DFT results

Calculations on Y₃Sc₃AsS₅ (space group Cm) with PET-MAD-S 1.6 (machine-learned potential) yield a heat of formation of -2.13 eV per atom.
With r²SCAN+D3(BJ), we obtain for TiS₂ (space group Pa-3) a heat of formation of -1.27 eV per atom. In experiments on TiS2 (hexagonal, P-3m1), the formation enthalpy is -407.1 kJ/mol (298 K).
Calculations on SrCd₂InGe (space group I4mm) with WC (remark: doubtful: it includes the strain energy of another functional's geometry) yield a heat of formation of -0.37 eV per atom.
With rev-vdW-DF2, we obtain for Sn3Se2Te (space group P-3m1) (started as P3m1) a heat of formation of -0.41 eV per atom.
Calculations on GeTe₂ (space group P6₃mc) with hybrid DFT (HSE06) (remark: doubtful: it includes the strain energy of another functional's geometry) yield a heat of formation of 0.11 eV per atom.
With DFT (r2SCAN), we obtain for SrCoCuGe2 (space group I-4m2) a heat of formation of -0.36 eV per atom.
With SevenNet-l3i5 (machine-learned potential), we obtain for ordered MgZr₀.₅Ti₀.₅Pt₂Bi₂ (space group I-4) a heat of formation of -0.63 eV per atom.
Calculations on Ti₃NbCN₂ (space group Imm2) with DFT (r2SCAN) yield a heat of formation of -1.35 eV per atom.
Calculations on Sc₆MnGeN (space group F-43m) with MS-B86bl (remark: doubtful) yield a heat of formation of -0.59 eV per atom.
Calculations on ScRh₄Ga₃ (space group R-3m) with hybrid DFT (HSE06) yield a heat of formation of -1.10 eV per atom.
With DFT (r2SCAN), we obtain for Cd₅Be₃S₇Te (space group Cm) a heat of formation of -0.81 eV per atom.
Calculations on Cd2BiPO6 (space group Cmc21) with DFT (r2SCAN) yield a heat of formation of -1.83 eV per atom.
With rSCAN, we obtain for NaBaCoH₆ (space group F-43m) (remark: doubtful: it includes the strain energy of another functional's geometry) a heat of formation of -0.46 eV per atom.
Calculations on Ba₂ZrPbO₆ (space group C2/m) with r²SCAN+rVV10 (remark: doubtful: it includes the strain energy of another functional's geometry) yield a heat of formation of -2.88 eV per atom.
With DFT (LDA), we obtain for ordered AlP₀.₆As₀.₄ (space group C2) (remark: doubtful: it includes the strain energy of another functional's geometry) a heat of formation of -0.55 eV per atom.
With PET-MAD-S 1.6+D3(BJ) (machine-learned potential), we obtain for C₂N₂Se₄ (space group P2₁/c) a heat of formation of 0.39 eV per atom.